Simulation summary

With MACE-MPA-0 (machine-learned potential), we obtain for tetragonal intermetallic IrCu2Ga (P4/mmm) an enthalpy of formation of -0.19 eV per atom.
With hybrid DFT (HSE06), we obtain for MgPb2ZnTe4 (R3m) an enthalpy of formation of -0.52 eV per atom.
Calculations on orthorhombic zinc cadmium oxide Zn3CdO4 (Pmmm) with WC (remark: doubtful: it includes the strain energy of another functional's geometry) yield an enthalpy of formation of -1.21 eV per atom.
With hybrid DFT (HSE06), we obtain for hexagonal scandium indium silicide Sc3In4Si2 (P-62m) an enthalpy of formation of -0.28 eV per atom.